First-principles data

monoclinic (P21/c) HfO2 with Dy on 6.25% of the cation sites and compensating vacancies on 1.56% of the O sites, stress-free, one quasi-random Hf30Dy2O63 cell
functional: r2SCAN+rVV10
angle between the a and c axes of the monoclinic cell (β): 99.3 deg
unit-cell volume per cation site: 34.78 Å^3

monoclinic P21/c phase of HfO2 with 3.12% uncompensated vacancies on the O sublattice, clamping: polar-phase (001) plane at 0% biaxial strain, orientation: lowest in energy for this phase, cell: Hf32O62
functional: r2SCAN+rVV10
angle between the a and c axes of the monoclinic cell (β): 98.7 deg
unit-cell volume per cation site: 33.91 Å^3
half the trace of the in-plane stress tensor (tensile positive): -0.5 GPa

monoclinic (P21/c) ZrO2 with Ba on 3.12% of the cation sites and Nb on 6.25% of the cation sites, stress-free, one quasi-random Zr29Nb2BaO64 cell
functional: r2SCAN+rVV10
angle between the a and c axes of the monoclinic cell (β): 98.7 deg
unit-cell volume per cation site: 35.20 Å^3

m-phase Hf0.5Zr0.5O2 (P21/c), Ge dopant at 3.12% of cation sites, non-charge-compensated O vacancies at 3.12% of O sites, zero stress, one Zr16Hf15GeO62 special quasirandom structure (SQS)
functional: r2SCAN+rVV10
angle between the a and c axes of the monoclinic cell (β): 99.3 deg
unit-cell volume per cation site: 34.72 Å^3